A neutral vacancy on the silver sublattice (VAg) in AgCuS4Sb in No. 74 (28-atom simulation cell, with respect to the elemental phases) was studied in r2SCAN meta-GGA, where its E_f equals 0.8 eV.

A (010)-oriented surface of calcium magnesium oxide Ca2MgO3 in No. 71 (slab thickness = 11.6 Å) was studied in HSE06 hybrid DFT, where its calculated Eg (direct) equals 4.195 eV.

A neutral Na interstitial in NaBa2Ni3O6 in Fmmm (24-atom cell) was studied in AK13, where its calculated width of the largest electronic gap close to EF equals 1.314 eV and its calculated energy gap between occupied and unoccupied states equals 0.074 eV.

A gold substitutional on silver (AuAg) in AgGa6Sn intermetallic in No. 123 (1-in-4 replacement) was studied in OFR2, where its DOS near EF (about ±0.4 eV) equals 0.368 states/eV per atom.

Within DFT-LDA, the (010) surface of Cu7Zn2Ga2 in Imm2 (5.4 Å film) is found to have a vacuum work function of 4.6 eV.

Within GGA-PBEsol, TaNb2Al9 intermetallic in No. 12 is found to have a DOS near EF (about ±0.4 eV) of 0.175 states/eV per atom.

Within r2SCAN meta-GGA, Pd6Al intermetallic in No. 148 is found to have a DOS near EF (about ±0.4 eV) of 0.992 states/eV per atom.

SrCaAg intermetallic in No. 107 was studied in optPBE-vdW, where its bulk modulus B0 equals 24 GPa.